Computed values

crystal & system & functional & remark & result \\
\hline
defect complex of N_O and H near the interface of amorphous Al2O3 on amorphous In3GaZn2O8 & a-In3GaZn2O8 side of interface 1, d = 0.1 Å & TASK & one site in one model; a metastable level in HSE06; the glass itself may hold the carrier; the passivant doesn't stay bonded at the defect; includes a wider rearrangement of the stack; the same calculation in HSE06 missed its lab check & +3/+2 CTL referenced to the VBM of amorphous In3GaZn2O8 0.07 eV \\
substitutional C on an O site near the amorphous HfO2/amorphous In3GaZn2O8 interface & a-In3GaZn2O8 side of interface 2, d = 6.4 Å & HSE & one site in one model; the glass itself may hold the carrier; includes a wider rearrangement of the stack; this method missed its lab check & +6/+4 CTL referenced to the VBM of amorphous In3GaZn2O8 2.24 eV \\